DFT results

formula; system; method; remark; result
interstitial H in amorphous Ga-Zn-O with an Ga/Zn atomic ratio of 1/2; N = 156 atoms, sample 3, EF − E_CBM = 0, with respect to ½H2; HSE06 (relaxed in HSE06); "a learned potential made the glass; not checked against measurements"; "formation energy at the most stable site (charge +1) -0.80 eV; formation energy at the most stable site (charge -1, counting only the hydride at -1) 0.16 eV"
interstitial hydrogen in low-density amorphous InGaZnO4 (5.24 g/cm³); N = 168 atoms, sample 8, EF − E_CBM = 0, with respect to ½H2; DD-PBE0; "a learned potential made the glass; not checked against measurements; includes a lasting rearrangement of the glass"; formation energy at the most stable site (charge -1, as a hydroxyl beside two trapped electrons) -0.30 eV
O-site vacancy in 1:2 In:Ga amorphous oxide (cation atomic ratio); N = 180 atoms, sample 4, EF − E_CBM = 0, with respect to ½O2; DD-PBE0; "a learned potential made the glass; not checked against measurements; corrected for the glass's own relaxation"; formation energy at the most stable site (charge +2) 3.37 eV
interstitial H in amorphous Ga-Zn oxide (Ga:Zn = 5:1); 174-atom sample no. 4, Fermi level at the conduction band minimum, against ½H2; HSE06 (relaxed in HSE06); "a learned potential made the glass; not checked against measurements; includes a lasting rearrangement of the glass"; formation energy at the most stable site (charge -1, as a hydroxyl beside two trapped electrons) 0.16 eV
interstitial H in amorphous In-Ga-O with an In/Ga atomic ratio of 1/1; N = 180 atoms, sample 1, EF − E_CBM = 0, with respect to ½H2; HSE06; "a learned potential made the glass; not checked against measurements; includes a lasting rearrangement of the glass"; formation energy at the most stable site (charge -1, as a hydroxyl beside two trapped electrons) 0.32 eV
an O vacancy in amorphous In-Ga-Zn oxide (In:Ga:Zn = 3:1:2); 168-atom sample no. 3, Fermi level at the conduction band minimum, against ½O2; HISS; "a learned potential made the glass; not checked against measurements"; "formation energy at the most stable site (charge +2) 2.88 eV; formation energy at the most stable site (charge 0) 2.80 eV"
V_O defect in amorphous In-Ga-Zn oxide, In/Ga/Zn = 2/1/3; N = 162 atoms, sample 4, EF − E_CBM = 0, with respect to ½O2; r2SCAN; "a learned potential made the glass; not checked against measurements"; formation energy at the most stable site (charge 0) 2.73 eV
a-In-Ga-Zn-O (In:Ga:Zn = 3:2:1) containing an H_i defect; N = 174 atoms, sample 8, EF − E_CBM = 0, with respect to ½H2; r2SCAN; "a learned potential made the glass; not checked against measurements"; "formation energy at the most stable site (charge +1) -1.13 eV; formation energy at the most stable site (charge -1, counting only the hydride at -1) 0.60 eV"
O-site vacancy in 1:1 Ga:Zn amorphous oxide (cation atomic ratio); N = 162 atoms, sample 4, EF − E_CBM = 0, with respect to ½O2; HISS; "a learned potential made the glass; not checked against measurements; corrected for the glass's own relaxation"; "formation energy at the most stable site (charge +2) 4.04 eV; formation energy at the most stable site (charge 0) 3.20 eV"
an O vacancy in amorphous In-Ga-Zn oxide (In:Ga:Zn = 1:4:1); 174-atom sample no. 1, Fermi level at the conduction band minimum, against ½O2; HSE06; "a learned potential made the glass; not checked against measurements"; formation energy at the most stable site (charge +2) 2.09 eV
a-In-Ga-Zn-O (In:Ga:Zn = 4:1:1) containing an H_i defect; N = 174 atoms, sample 6, EF − E_CBM = 0, with respect to ½H2; HISS; "a learned potential made the glass; not checked against measurements"; "formation energy at the most stable site (charge +1) -1.74 eV; formation energy at the most stable site (charge -1, counting only the hydride at -1) 0.36 eV"
a-In-Ga-Zn-O (In:Ga:Zn = 5:1:6) containing an H_i defect; N = 162 atoms, sample 1, EF − E_CBM = 0, with respect to ½H2; HSE06; "a learned potential made the glass; not checked against measurements; the trap may ionise in a larger cell; includes a lasting rearrangement of the glass"; formation energy at the most stable site (charge -1, as a hydroxyl beside two trapped electrons) 0.49 eV
O-site vacancy in 2:1 Ga:Zn amorphous oxide (cation atomic ratio); N = 168 atoms, sample 3, EF − E_CBM = 0, with respect to ½O2; HSE06; "a learned potential made the glass; not checked against measurements"; "formation energy at the most stable site (charge +2) 3.12 eV; formation energy at the most stable site (charge 0) 2.97 eV"
O-site vacancy in 1:5 In:Ga amorphous oxide (cation atomic ratio); N = 180 atoms, sample 4, EF − E_CBM = 0, with respect to ½O2; HSE06; "a learned potential made the glass; not checked against measurements"; formation energy at the most stable site (charge 0) 2.63 eV
O-site vacancy in 1:5 In:Zn amorphous oxide (cation atomic ratio); N = 150 atoms, sample 2, EF − E_CBM = 0, with respect to ½O2; DD-PBE0; "a learned potential made the glass; not checked against measurements"; "formation energy at the most stable site (charge +2) 2.04 eV; formation energy at the most stable site (charge 0) 2.61 eV"
a-In-Ga-Zn-O (In:Ga:Zn = 1:3:6) containing an H_i defect; N = 154 atoms, sample 6, EF − E_CBM = 0, with respect to ½H2; HSE06; "a learned potential made the glass; not checked against measurements"; "formation energy at the most stable site (charge +1) -0.66 eV; formation energy at the most stable site (charge -1, counting only the hydride at -1) 0.55 eV; formation energy at the most stable site (charge -1, as a hydroxyl beside two trapped electrons) -0.11 eV"